Calculated properties

- α-cristobalite SiO2(101) surface with 4.9 single silanol groups per nm², C atom (in C8H17N2Ni; bonded to 3 H and C; 3.1 Å above the adsorbate-free surface's top heavy atom; one of 4 alike) of the adsorbed product of the step O-H* + Ni(iPr-amd)2 → O-Ni(iPr-amd)* + HiPr-amd (iPr-amd = N,N'-diisopropylacetamidinato), coverage 0.61 per nm²: HSE06 ΔSCF on r2SCAN+rVV10 geometries (remark: its lab check passed, but had no case like this; the product may have lower forms) C 1s binding energy (referenced to the vacuum level of the adsorbate-free surface, calibrated to one measured line) 290.79 eV
- Ru(0001) fully covered with fcc-site H, C atom (in C8H23N2Si; bonded to 3 H and C; 4.0 Å above the adsorbate-free surface's top heavy atom; one of 2 alike) of reacted SiH2(NEt2)2 (turned into C8H23N2Si (with H from the slab, on Ru)), coverage 0.63 per nm²: r2SCAN ΔSCF on r2SCAN+rVV10 geometries (remark: its lab check passed, but had no case like this; other products may be lower; the hole is probably overscreened in this small cell) E_B(C 1s) (E_F = 0, calibrated to one experimental line) 285.79 eV
- non-crystalline Si3N4 functionalized with NH2 at 4.3 groups/nm² and NH at 4.3 groups/nm², C atom (in a molecule with no bond to the surface; bonded to 3 H and Si; one of 6 alike) of intact adsorbed SiMe3(NHSiMe3), coverage 0.86 per nm²: PBEsol ΔSCF on r2SCAN+rVV10 geometries (remark: its lab check passed, but had no case like this; one small patch, and a learned potential made the glass; the surface is metastable, as it has a lower form) C 1s binding energy (referenced to the vacuum level of the adsorbate-free surface, calibrated to one measured line) 288.28 eV
- (2×1)-reconstructed Ge(100) surface with each dimer atom capped by one H, C atom (in C6H18N3Zr; bonded to 3 H and N; one of 6 alike) of the adsorbed product of the step Ge-H* + Zr(NMe2)4 → Ge-Zr(NMe2)3* + HNMe2, coverage 0.78 per nm²: PBEsol ΔSCF on r2SCAN+rVV10 geometries (remark: its lab check passed, but had no case like this; the product may have lower forms) C 1s binding energy (referenced to the vacuum level of the adsorbate-free surface, calibrated to one measured line) 290.89 eV
- pristine W(110), C atom (bonded to 2 H, C and Al, and to W of the surface; C-C 1.53 Å, C-Al 1.99 Å, C-surface W 2.77 Å; one of 2 alike) of intact adsorbed AlEt3, coverage 0.88 per nm²: RPBE ΔSCF on r2SCAN+rVV10 geometries (remark: its lab check passed, but had no case like this; at best metastable, as a reacted form is lower) E_B(C 1s) (E_F = 0, calibrated to one experimental line) 283.60 eV
- Cu2O(111) (clean surface), C atom (bonded to 3 H and C) of intact adsorbed EtOH, coverage 0.81 per nm²: PBEsol ΔSCF on r2SCAN+rVV10 geometries (remark: its lab check passed, but had no case like this; another termination may be more stable; the surface is metastable, as it has a lower form; includes a rearrangement of the slab) C 1s binding energy (referenced to the vacuum level of the adsorbate-free surface, calibrated to one measured line) 290.29 eV
- uncovered (111) face of Y2O3 in its bixbyite form, C atom (in C5H7O2; bonded to 3 H and C; one of 2 alike) of reacted acetylacetone (enol) (split into C5H7O2 (on Y) and H (on O)), coverage 0.52 per nm²: PBEsol ΔSCF on r2SCAN+rVV10 geometries (remark: its lab check passed, but had no case like this; other products may be lower) C 1s binding energy (referenced to the vacuum level of the adsorbate-free surface, calibrated to one measured line) 290.32 eV
- pristine Cu(100), C atom (in C6H5CoO; bonded to O and Co, and to 2 Cu of the surface) of the adsorbed product of the step CoCp(CO)2 → Co(C5H5)(CO)* + CO*, coverage 0.99 per nm²: PBEsol ΔSCF on r2SCAN+rVV10 geometries (remark: its lab check passed, but had no case like this; the product may have lower forms) E_B(C 1s) (E_F = 0, calibrated to one experimental line) 285.75 eV
- H:Si0.5Ge0.5(100)-(2×1) with both atoms of every dimer singly H-terminated, C atom (in C4H9O; bonded to O and 3 C) of reacted tBuOH (split into C4H9O (on Si) and H (on Ge)), coverage 0.82 per nm²: HSE06 ΔSCF on r2SCAN+rVV10 geometries (remark: one random arrangement of the alloy; other products may be lower) C 1s binding energy (referenced to the vacuum level of the adsorbate-free surface, calibrated to one measured line) 291.42 eV
- hydroxylated monoclinic HfO2(001), with 7.6 bridging OH per nm², C atom (in C12H29N3Ta; bonded to 3 H and C; one of 7 alike) of the adsorbed product of the step O-H* + Ta(NtBu)(NEt2)3 → O-Ta(NtBu)(NEt2)2* + HNEt2, coverage 0.95 per nm²: PBEsol ΔSCF on r2SCAN+rVV10 geometries (remark: its lab check passed, but had no case like this; the product may have lower forms) C 1s binding energy (referenced to the vacuum level of the adsorbate-free surface, calibrated to one measured line) 289.53 eV
- bare GaAs(110), C atom (bonded to O and 2 C) of intact adsorbed hexafluoroacetylacetone (enol), coverage 0.74 per nm²: r2SCAN ΔSCF on r2SCAN+rVV10 geometries (remark: its lab check passed, but had no case like this; less sure, as electrons probably drifted into a level that the hole pulls down) C 1s binding energy (referenced to the vacuum level of the adsorbate-free surface, calibrated to one measured line) 291.26 eV
- bare Al(111), C atom (in CH3; bonded to 3 H, and to Al of the surface; one of 2 alike) of the adsorbed product of the step AlMe2* → AlMe* + Me* (earlier: AlMe3 monomer dissociates at its bond to Me), coverage 0.91 per nm²: PBEsol ΔSCF on r2SCAN+rVV10 geometries (remark: its lab check passed, but had no case like this; the product may have lower forms) E_B(C 1s) (E_F = 0, calibrated to one experimental line) 283.23 eV
- NiAl(110) (clean surface), C atom (bonded to 3 H and C) of intact adsorbed EtNH2, coverage 1.08 per nm²: PBEsol ΔSCF on r2SCAN+rVV10 geometries (remark: its lab check passed, but had no case like this; the hole is probably overscreened in this small cell; a charge-transfer final state, so the main line may lie higher) E_B(C 1s) (E_F = 0, calibrated to one experimental line) 286.16 eV
- 0.5 ML O(3-fold hollow)/Mo(110)-(2×1), C atom (in C4H10O3P; bonded to 2 H and 2 C; one of 2 alike) of reacted BuPO3H2 (split into C4H10O3P (on Mo) and H (on O)), coverage 0.55 per nm²: r2SCAN ΔSCF on r2SCAN+rVV10 geometries (remark: its lab check passed, but had no case like this; other products may be lower) E_B(C 1s) (E_F = 0, calibrated to one experimental line) 285.06 eV
- non-crystalline Ta2O5 carrying 4.7 OH per nm² of surface, C atom (in C6H19N3OTa; bonded to 3 H and N; one of 6 alike) of the adsorbed product of the step O-Ta(NMe2)4* + H2O → O-Ta(NMe2)3(OH)* + HNMe2 (earlier: Ta(NMe2)5 binds at O-H and loses NMe2 as HNMe2), coverage 0.79 per nm²: r2SCAN ΔSCF on r2SCAN+rVV10 geometries (remark: its lab check passed, but had no case like this; one small patch, and a learned potential made the glass; the surface is metastable, as it has a lower form; the product may have lower forms) C 1s binding energy (referenced to the vacuum level of the adsorbate-free surface, calibrated to one measured line) 290.28 eV
- pristine Ta(110), C atom (in C8H13Pt; bonded to H, 2 C and Pt, and to Ta of the surface) of reacted Pt(MeCp)Me3 (split into C8H13Pt (on Ta) and CH3 (on Ta)), coverage 0.81 per nm²: RPBE ΔSCF on r2SCAN+rVV10 geometries (remark: its lab check passed, but had no case like this; other products may be lower) E_B(C 1s) (E_F = 0, calibrated to one experimental line) 284.36 eV
- hydroxylated monoclinic ZrO2(-111), with 4.5 bridging OH per nm², C atom (bonded to O and Co; one of 2 alike) of intact adsorbed CoCp(CO)2, coverage 0.75 per nm²: PBEsol ΔSCF on r2SCAN+rVV10 geometries (remark: its lab check passed, but had no case like this; less sure, as electrons probably drifted into a level that the hole pulls down) C 1s binding energy (referenced to the vacuum level of the adsorbate-free surface, calibrated to one measured line) 292.41 eV
- F-terminated amorphous Al2O3 (7.2 F nm⁻²), C atom (bonded to H, 2 C and Pt, and to Al of the surface) of intact adsorbed Pt(MeCp)Me3, coverage 0.90 per nm²: HSE06 ΔSCF on r2SCAN+rVV10 geometries (remark: its lab check passed, but had no case like this; one small patch, and a learned potential made the glass; the surface is metastable, as it has a lower form) C 1s binding energy (referenced to the vacuum level of the adsorbate-free surface, calibrated to one measured line) 290.87 eV
- GaN(0001) with 75% OH and 25% H2O on the top-layer Ga sites, C atom (in C3H9Si; bonded to 3 H and Si; one of 3 alike) of reacted SiMe3Cl (split into C3H10OSi (with OH from the slab, with no bond to the surface) and Cl (on Ga)), coverage 0.95 per nm²: HSE06 ΔSCF on r2SCAN+rVV10 geometries (remark: its lab check passed, but had no case like this; the slab has an unscreened polarization field; the surface is metastable, as it has a lower form; the slab's own field lowers the top's lines by roughly 0.2 eV against the substrate's; other products may be lower) C 1s binding energy (referenced to the vacuum level of the adsorbate-free surface, calibrated to one measured line) 289.23 eV
- TaN(100) (cubic, clean, distorted), C atom (bonded to 3 H and Pt; C-Pt 2.12 Å) of intact adsorbed Pt(MeCp)Me3, coverage 0.65 per nm²: RPBE ΔSCF on r2SCAN+rVV10 geometries (remark: its lab check passed, but had no case like this; the thin slab distorts; the surface is metastable, as it has a lower form; partly dissociated, with a bond stretched by over 18%; the slab is probably too thin, so it may be 0.4 eV off) E_B(C 1s) (E_F = 0, calibrated to one experimental line) 283.86 eV
- (2×1)-reconstructed Si(100) surface with each dimer atom capped by one F, C atom (in C6H18N3Sn; bonded to 3 H and N; one of 6 alike) of reacted Sn(NMe2)4 (split into C6H18FN3Sn (with F from the slab, with no bond to the surface) and C2H6N (on Si)), coverage 0.85 per nm²: r2SCAN ΔSCF on r2SCAN+rVV10 geometries (remark: its lab check passed, but had no case like this; other products may be lower) C 1s binding energy (referenced to the vacuum level of the adsorbate-free surface, calibrated to one measured line) 291.45 eV
- hydroxylated (0001) surface of hexagonal La2O3 with 10.0 OH groups per nm², C atom (bonded to H and 2 O, and to O of the surface) of intact adsorbed HCOOH, coverage 0.83 per nm²: HSE06 ΔSCF on r2SCAN+rVV10 geometries (remark: its lab check passed, but had no case like this; one of several forms of this termination; the surface is metastable, as it has a lower form; at best metastable, as a reacted form is lower; a bond of the surface opens; a little less sure, as it converged slowly) C 1s binding energy (referenced to the vacuum level of the adsorbate-free surface, calibrated to one measured line) 292.89 eV
- hydroxylated wurtzite ZnO(0001) surface with 5.6 OH per nm² in bridge sites, C atom (in C5H14NOSn; bonded to 3 H and N; one of 2 alike) of the adsorbed product of the step O-Sn(iPr)(NMe2)2* + H2O → O-Sn(iPr)(NMe2)(OH)* + HNMe2 (earlier: Sn(iPr)(NMe2)3 binds at O-H and loses NMe2 as HNMe2), coverage 0.92 per nm²: PBEsol ΔSCF on r2SCAN+rVV10 geometries (remark: its lab check passed, but had no case like this; the slab has an unscreened polarization field; the slab's own field lowers the top's lines by roughly 0.2 eV against the substrate's; the product may have lower forms) C 1s binding energy (referenced to the vacuum level of the adsorbate-free surface, calibrated to one measured line) 288.62 eV
- bare Pt(111), C atom (bonded to H and 2 C, and to Pt of the surface) of intact adsorbed hexafluoroacetylacetone (enol), coverage 0.94 per nm²: RPBE ΔSCF on r2SCAN+rVV10 geometries (remark: its lab check passed, but had no case like this) E_B(C 1s) (E_F = 0, calibrated to one experimental line) 284.29 eV